DFT results

## Ca$_{11}$(CN$_2$)$_2$N$_6$ in P4$_2$/mnm, temperature: 300 K
r2SCAN meta-GGA results
lattice thermal conductivity: 1.9 W/(m K)
isotopically pure lattice thermal conductivity: 2.0 W/(m K)
lattice thermal conductivity in 100 nm grains: 1.8 W/(m K)
lattice thermal diffusivity: 0.95 mm²/s
isochoric heat capacity: 2.03 MJ/(m³ K)
heat capacity weighted anharmonic linewidth percent of frequency: 5.7

## Ag$_2$MgF$_8$ in P2$_1$/c, temperature: 600 K
r2SCAN meta-GGA results
lattice thermal conductivity (a): 1.6 W/(m K)
lattice thermal conductivity (b): 0.66 W/(m K)
lattice thermal conductivity (c): 1.4 W/(m K)

## BeCdSn$_2$As$_4$ in I$\bar{4}$, temperature: 600 K
r2SCAN+rVV10 results
lattice thermal conductivity (a): 5.5 W/(m K)
lattice thermal conductivity (b): 5.5 W/(m K)
lattice thermal conductivity (c): 4.6 W/(m K)

## GeS in P63mc, at 300 K
r2SCAN+rVV10 results
lattice thermal conductivity: 4.7 W/(m K)
isotopically pure lattice thermal conductivity: 4.8 W/(m K)
lattice thermal conductivity in 100 nm grains: 3.6 W/(m K)
lattice thermal diffusivity: 2.9 mm²/s
isochoric heat capacity: 1.63 MJ/(m³ K)
heat capacity weighted anharmonic linewidth percent of frequency: 2.7
lab value: GeS (Pnma): thermal conductivity = 2 W/(m K) (single crystal, 298 K, approximate)

## AuIn3O6 in P-1, at 300 K
r2SCAN meta-GGA results
lattice thermal conductivity: 7.6 W/(m K)
isotopically pure lattice thermal conductivity: 7.6 W/(m K)
lattice thermal conductivity in 100 nm grains: 4.8 W/(m K)
lattice thermal diffusivity: 2.9 mm²/s
isochoric heat capacity: 2.66 MJ/(m³ K)
heat capacity weighted anharmonic linewidth percent of frequency: 2.5

## Tb$_2$OSeF$_2$ in P6$_3$/m, temperature: 300 K
r2SCAN meta-GGA results
lattice thermal conductivity (a): 2.1 W/(m K)
lattice thermal conductivity (b): 2.1 W/(m K)
lattice thermal conductivity (c): 6.2 W/(m K)

## Sr$_2$ZrSnO$_6$ in P2$_1$/c, temperature: 600 K
r2SCAN meta-GGA results
lattice thermal conductivity (a): 2.4 W/(m K)
lattice thermal conductivity (b): 2.5 W/(m K)
lattice thermal conductivity (c): 2.5 W/(m K)

## Na$_2$CdTeS in P3m1, temperature: 300 K
r2SCAN+rVV10 results
lattice thermal conductivity: 1.2 W/(m K)
isotopically pure lattice thermal conductivity: 1.2 W/(m K)
lattice thermal conductivity in 100 nm grains: 0.94 W/(m K)
lattice thermal diffusivity: 0.76 mm²/s
isochoric heat capacity: 1.53 MJ/(m³ K)
heat capacity weighted anharmonic linewidth percent of frequency: 5.2

## La$_2$SiO$_4$(CO$_3$) in P$\bar{1}$, temperature: 300 K
r2SCAN meta-GGA results
lattice thermal conductivity (a): 2.5 W/(m K)
lattice thermal conductivity (b): 2.3 W/(m K)
lattice thermal conductivity (c): 2.1 W/(m K)

## CoGeTeO$_6$ in P$\bar{3}$1c, temperature: 300 K
r2SCAN+U results
lattice thermal conductivity: 13 W/(m K)
isotopically pure lattice thermal conductivity: 13 W/(m K)
lattice thermal conductivity in 100 nm grains: 7.8 W/(m K)
lattice thermal diffusivity: 4.7 mm²/s
isochoric heat capacity: 2.74 MJ/(m³ K)
heat capacity weighted anharmonic linewidth percent of frequency: 1.1

## MgFeTi$_4$O$_{10}$ in Amm2, temperature: 600 K
r2SCAN+U results
lattice thermal conductivity (a): 3.6 W/(m K)
lattice thermal conductivity (b): 4.5 W/(m K)
lattice thermal conductivity (c): 4.2 W/(m K)

## BaAl(BO$_3$)F$_2$ in P6$_3$/m, temperature: 300 K
r2SCAN meta-GGA results
lattice thermal conductivity: 2.9 W/(m K)
isotopically pure lattice thermal conductivity: 2.9 W/(m K)
lattice thermal conductivity in 100 nm grains: 2.4 W/(m K)
lattice thermal diffusivity: 1.2 mm²/s
isochoric heat capacity: 2.37 MJ/(m³ K)
heat capacity weighted anharmonic linewidth percent of frequency: 2.1

## Gd$_3$NbO$_7$ in Pnma, temperature: 300 K
r2SCAN meta-GGA results
lattice thermal conductivity (a): 2.6 W/(m K)
lattice thermal conductivity (b): 2.2 W/(m K)
lattice thermal conductivity (c): 1.7 W/(m K)

## Ca$_2$NiPtO$_6$ in P2$_1$/c, temperature: 300 K
r2SCAN+U results
remark: metallic, and in good metals electrons carry most of the heat; the lattice part leaves out scattering by electrons, so may be too high
lattice thermal conductivity: 4.0 W/(m K)
isotopically pure lattice thermal conductivity: 4.0 W/(m K)
lattice thermal conductivity in 100 nm grains: 3.0 W/(m K)
lattice thermal diffusivity: 1.3 mm²/s
isochoric heat capacity: 2.94 MJ/(m³ K)
heat capacity weighted anharmonic linewidth percent of frequency: 2.6

## Lu$_3$ScO$_6$ in R$\bar{3}$, temperature: 600 K
r2SCAN meta-GGA results
lattice thermal conductivity (a): 6.3 W/(m K)
lattice thermal conductivity (b): 6.3 W/(m K)
lattice thermal conductivity (c): 5.5 W/(m K)

## La$_2$WN$_4$ in Fddd, temperature: 300 K
r2SCAN meta-GGA results
lattice thermal conductivity: 5.8 W/(m K)
isotopically pure lattice thermal conductivity: 5.8 W/(m K)
lattice thermal conductivity in 100 nm grains: 3.9 W/(m K)
lattice thermal diffusivity: 3.1 mm²/s
isochoric heat capacity: 1.90 MJ/(m³ K)
heat capacity weighted anharmonic linewidth percent of frequency: 2.1

## GaAlN2 in I-42d, at 600 K
r2SCAN meta-GGA results
lattice thermal conductivity (a): 39 W/(m K)
lattice thermal conductivity (b): 39 W/(m K)
lattice thermal conductivity (c): 41 W/(m K)

## ordered Ga$_{0.5}$Al$_{0.5}$F$_3$ in R$\bar{3}$, temperature: 600 K
r2SCAN meta-GGA results
lattice thermal conductivity (a): 5.3 W/(m K)
lattice thermal conductivity (b): 5.3 W/(m K)
lattice thermal conductivity (c): 7.2 W/(m K)

## rhombohedral Ni$_3$C, temperature: 600 K
r2SCAN meta-GGA results
remark: metallic, and in good metals electrons carry most of the heat; by r2SCAN, their part is 26 W/(m K) at 300 K; the lattice part leaves out scattering by electrons, so may be too high
lattice thermal conductivity (a): 3.0 W/(m K)
lattice thermal conductivity (b): 3.0 W/(m K)
lattice thermal conductivity (c): 3.6 W/(m K)

## TmBi$_2$O$_4$Cl in P4/mmm, temperature: 600 K
r2SCAN meta-GGA results
lattice thermal conductivity (a): 4.3 W/(m K)
lattice thermal conductivity (b): 4.3 W/(m K)
lattice thermal conductivity (c): 0.66 W/(m K)

## M-NdTaO$_4$, temperature: 600 K
r2SCAN meta-GGA results
lattice thermal conductivity: 2.5 W/(m K)
isotopically pure lattice thermal conductivity: 2.5 W/(m K)
lattice thermal conductivity in 100 nm grains: 2.1 W/(m K)
lattice thermal diffusivity: 0.85 mm²/s
isochoric heat capacity: 2.89 MJ/(m³ K)
heat capacity weighted anharmonic linewidth percent of frequency: 5.4

## LiSr$_2$Fe$_2$N$_3$ in C2/c, temperature: 300 K
r2SCAN meta-GGA results
lattice thermal conductivity: 5.3 W/(m K)
isotopically pure lattice thermal conductivity: 5.4 W/(m K)
lattice thermal conductivity in 100 nm grains: 3.9 W/(m K)
lattice thermal diffusivity: 2.4 mm²/s
isochoric heat capacity: 2.20 MJ/(m³ K)
heat capacity weighted anharmonic linewidth percent of frequency: 1.6

## Sc$_2$TiVO$_6$ in R3, temperature: 300 K
r2SCAN+U results
lattice thermal conductivity (a): 12 W/(m K)
lattice thermal conductivity (b): 12 W/(m K)
lattice thermal conductivity (c): 12 W/(m K)

## La$_5$InS$_8$ in I$\bar{4}$, temperature: 600 K
r2SCAN meta-GGA results
lattice thermal conductivity: 0.71 W/(m K)
isotopically pure lattice thermal conductivity: 0.71 W/(m K)
lattice thermal conductivity in 100 nm grains: 0.65 W/(m K)
lattice thermal diffusivity: 0.43 mm²/s
isochoric heat capacity: 1.67 MJ/(m³ K)
heat capacity weighted anharmonic linewidth percent of frequency: 7.5